Calculated properties

gaseous CHCl=CHCl, name: (Z)-1,2-dichloroethylene by ωB97M-V//ωB97X-D3(BJ) -> contribution of Cl 3p atomic orbitals to the molecular orbital holding the excess electron in the highly stretched anion 44 %, contribution of C 2p atomic orbitals to the molecular orbital holding the excess electron in the highly stretched anion 41 %, contribution of C 2s atomic orbitals to the molecular orbital holding the excess electron in the highly stretched anion 8 %, root-mean-square radius of the extra electron's orbital in the much stretched anion 2.1 Å